{"formula": "Mo(110)-(2×1) with 0.5 ML of O in threefold hollow sites", "case": "C atom (in C5H7O2; bonded to O and 2 C; one of 2 alike) of reacted acetylacetone (enol) (split into C5H7O2 (on Mo) and H (on Mo)), adsorbed at an areal density of 0.89/nm²", "xc": "r2SCAN ΔSCF on r2SCAN+rVV10 geometries", "remark": "its lab check passed, but had no case like this; other products may be lower", "C 1s binding energy (referenced to the Fermi level, calibrated to one measured line) [eV]": 285.41}